| Crystal | System | Functional | Remark | log₁₀ of the uptake-rate ratio of TiN(100) to SiO2 at 250 °C | log₁₀ of the uptake-rate ratio of TiN(100) to SiO2 at 400 °C | log₁₀ of the uptake-rate ratio of TiN(100) to SiO2 at 550 °C |
|---|---|---|---|---|---|---|
| bare TiN(100) vs. amorphous SiO2 (4.1 OH nm⁻²) | initial uptake of MoCl5 after the inhibitor 1,3-dimethylimidazol-2-ylidene (100 Pa; a full layer wherever it stays), precursor pressure of 10 Pa | transition-state theory on rev-vdW-DF2//r²SCAN+rVV10 (no better than guessing on published processes) | this method missed its lab check on sticking probabilities; first steps on ideal surfaces, not a film's selectivity; one patch of a glass that a learned potential made; the slab has a lower form; this approach missed its lab check on selectivity; uptake on SiO2 may be too low; uptake on TiN(100) may be too high | 0.0 | 2.5 | 2.8 |